{"formula": "NH6B11O18", "sg": "C2/c", "xc": "r2SCAN+rVV10", "Vzz(N) [×10²¹ V/m²]": -0.57, "N-site field-gradient asymmetry parameter": 0.48, "modulus of the nitrogen nuclear quadrupole coupling e²Qq/h [MHz]": 0.280, "highest zero-field quadrupole resonance frequency of the N nuclei [MHz]": 0.244}
{"formula": "Ni3Cs2F8", "sg": "C2/m", "xc": "r2SCAN+U", "Vzz(Cs) [×10²¹ V/m²]": -18.8, "Cs-site field-gradient asymmetry parameter": 0.29, "modulus of the cesium nuclear quadrupole coupling e²Qq/h [MHz]": 1.56, "highest zero-field quadrupole resonance frequency of the Cs nuclei [MHz]": 0.332}
{"formula": "Zn2Ag2KCl7", "sg": "R32", "xc": "r2SCAN+rVV10", "Vzz(K) [×10²¹ V/m²]": -1.40, "K-site field-gradient asymmetry parameter": 0.00, "modulus of the potassium nuclear quadrupole coupling e²Qq/h [MHz]": 2.05, "highest zero-field quadrupole resonance frequency of the K nuclei [MHz]": 1.02, "Vzz(Ag) [×10²¹ V/m²]": 15.5, "Ag-site field-gradient asymmetry parameter": 0.00}
{"formula": "TlAsS2O8", "sg": "R-3", "xc": "r²SCAN", "Vzz(Tl) [×10²¹ V/m²]": 7.15, "Tl-site field-gradient asymmetry parameter": 0.00, "Vzz(As) [×10²¹ V/m²]": 0.65, "As-site field-gradient asymmetry parameter": 0.00, "modulus of the arsenic nuclear quadrupole coupling e²Qq/h [MHz]": 4.90, "highest zero-field quadrupole resonance frequency of the As nuclei [MHz]": 2.45}
{"formula": "Sr8Sb5At", "sg": "I-4", "xc": "r2SCAN+rVV10", "Vzz(At) [×10²¹ V/m²]": 4.40, "At-site field-gradient asymmetry parameter": 0.00}
{"formula": "Ra3Ga3NbSi2O14", "sg": "P321", "xc": "r²SCAN", "Vzz(Nb) [×10²¹ V/m²]": -5.89, "Nb-site field-gradient asymmetry parameter": 0.00, "modulus of the niobium nuclear quadrupole coupling e²Qq/h [MHz]": 45.6, "highest zero-field quadrupole resonance frequency of the Nb nuclei [MHz]": 7.59, "Vzz(Si) [×10²¹ V/m²]": -2.24, "Si-site field-gradient asymmetry parameter": 0.00}
{"formula": "CoFeLa2Si2", "sg": "P-4m2", "xc": "r²SCAN", "Vzz(Co) [×10²¹ V/m²]": -4.84, "Co-site field-gradient asymmetry parameter": 0.00, "modulus of the cobalt nuclear quadrupole coupling e²Qq/h [MHz]": 49.1, "highest zero-field quadrupole resonance frequency of the Co nuclei [MHz]": 10.5, "Vzz(Si) [×10²¹ V/m²]": -0.95, "Si-site field-gradient asymmetry parameter": 0.92}
{"formula": "Sc3NiB7", "sg": "Cmcm", "xc": "r²SCAN", "Vzz(Ni) [×10²¹ V/m²]": 2.89, "Ni-site field-gradient asymmetry parameter": 0.15, "modulus of the nickel nuclear quadrupole coupling e²Qq/h [MHz]": 11.3, "highest zero-field quadrupole resonance frequency of the Ni nuclei [MHz]": 5.69}
{"formula": "CaPd5Sb3", "sg": "Cmcm", "xc": "r²SCAN", "Vzz(Ca) [×10²¹ V/m²]": 1.10, "Ca-site field-gradient asymmetry parameter": 0.29, "modulus of the calcium nuclear quadrupole coupling e²Qq/h [MHz]": 1.09, "highest zero-field quadrupole resonance frequency of the Ca nuclei [MHz]": 0.231}
{"formula": "Au4SiSb", "sg": "P-1", "xc": "r²SCAN", "Vzz(Si) [×10²¹ V/m²]": 2.14, "Si-site field-gradient asymmetry parameter": 0.84, "Vzz(Sb) [×10²¹ V/m²]": 15.9, "Sb-site field-gradient asymmetry parameter": 0.70, "modulus of the antimony nuclear quadrupole coupling e²Qq/h [MHz]": 208, "highest zero-field quadrupole resonance frequency of the Sb nuclei [MHz]": 57.9}
{"formula": "C8H13NO3S", "sg": "P21", "xc": "r2SCAN+rVV10", "Vzz(N) [×10²¹ V/m²]": -8.96, "N-site field-gradient asymmetry parameter": 0.33, "modulus of the nitrogen nuclear quadrupole coupling e²Qq/h [MHz]": 4.43, "highest zero-field quadrupole resonance frequency of the N nuclei [MHz]": 3.69, "Vzz(S) [×10²¹ V/m²]": -17.6, "S-site field-gradient asymmetry parameter": 0.98}
{"formula": "Nb2AgSe4", "sg": "P3m1", "xc": "r2SCAN+rVV10", "Vzz(Ag) [×10²¹ V/m²]": -9.81, "Ag-site field-gradient asymmetry parameter": 0.00}